According to a mean-field microkinetic model on rev-vdW-DF2 (worse than guessing on published processes), thermal ALD of ZrSi₂ on Si-terminated ZrSi₂(021) (setting with c < a < b) by sequential exposure to ZrBr₄, SiCl₄ and finally H₂ (doses: 10 Pa for 2 s then 100 Pa for 10 s then 100 Pa for 10 s, with 5 s purges) (remark: this model missed its lab check; no growth of ZrSi2; that may be false, as this functional puts deposition too far uphill) has a net areal density of Si atoms added per cycle at 100 °C of 0.0078 atoms/nm², a net areal density of Zr atoms added per cycle at 100 °C of 0.00 atoms/nm², a net areal density of Si atoms added per cycle at 200 °C of 0.0095 atoms/nm², a net areal density of Zr atoms added per cycle at 200 °C of 0.00 atoms/nm², a net areal density of Si atoms added per cycle at 400 °C of 0.028 atoms/nm² and a net areal density of Zr atoms added per cycle at 400 °C of 0.015 atoms/nm². At the level of a mean-field microkinetic model on r2SCAN+rVV10//rev-vdW-DF2 (worse than guessing on published processes), TiSi₂ thermal ALD using Ti(C₆H₆)₂ first, SiCl₄ second and H₂ third, on the Si/Ti-terminated C54-TiSi₂(131) substrate (a < b < c) (doses: 10 Pa for 2 s then 100 Pa for 10 s then 100 Pa for 10 s, with 5 s purges) (remark: this model missed its lab check; the model has no sink for the precursor's carbon, so any that stays limits growth; self-limited growth, off the film's composition) shows a net areal density of Si atoms added per cycle at 400 °C of 0.00 atoms/nm² and a net areal density of Ti atoms added per cycle at 400 °C of 1.5 atoms/nm².